| Compound | Symmetry | Theory | Result |
|---|---|---|---|
| La₂ZrPt₃Si₄ | P4̄m2, No. 115 | DFT (r2SCAN) | computed electronic band gap Eg with SOC included 0.00 eV |
| PuO2(SO4) | P21/c | r²SCAN shifted to the HSE06 gap | direct absorption edge (α = 1 μm⁻¹) 3.21 eV; computed excess of the optical onset over the energy gap 0.02 eV; direct absorption edge (α = 10 μm⁻¹) 3.47 eV; coefficient of direct absorption for 589 nm light 0.00 per μm; ideal solar cell efficiency for a 0.5 μm thick absorber with direct absorption only 2.8 % |
| Hf₄CoAu | P4/mmm, No. 123 | DFT (r2SCAN) | relative change in magnetic moment per unit volumetric strain, (dM/M)/(dV/V) 1.76; B 136 GPa |
| NpFe4Al8 | I4/mmm | DFT (r2SCAN) | Np atomic magnetic moment μ(Np) 3.45 μB |